Computed values

PET-OMAD-S (machine-learned potential) run on Cd2Mg2SeTe3 (P3m1), +4.5% shear strain between [1-100] and [11-20] finished: strain energy Es = 2.296 meV atom⁻¹, shear stress τ = 0.535 GPa
MACE-MPA-0 (machine-learned potential) run on Sr2CuInO3Te (P4/nmm) (remark: without LO-TO splitting) finished: highest phonon wavenumber at q = 0 (without LO–TO splitting) = 575 cm⁻¹